Computed values

Q: What does MACE-MPA-0 (machine-learned potential) give for ZnCu2Ca2 (space group Immm)?
A: The shear modulus (Hill average) is 20.48 GPa, the Young's modulus (Hill average) is 52.83 GPa, the Poisson's ratio (Hill average) is 0.290, the longitudinal speed of sound in a polycrystal is 4.020 km/s, the transverse speed of sound in a polycrystal is 2.187 km/s and the elastic Debye temperature is 262.7 K.

Q: What does MACE-MPA-0 (machine-learned potential) give for ordered Hf0.25Zr0.75CoPdIn (space group P-43m)?
A: The shear modulus (Hill average) is 31.23 GPa, the Young's modulus (Hill average) is 86.79 GPa, the elastic constant C11 is 144.3 GPa, the elastic constant C12 is 124.5 GPa, the elastic constant C44 is 63.90 GPa and the Poisson's ratio (Hill average) is 0.390.